| crystal | space group | functional | volume [Å³ per atom] |
|---|---|---|---|
| Mn2TiSi | Fm-3m | DFT (PBE) | 12.1 |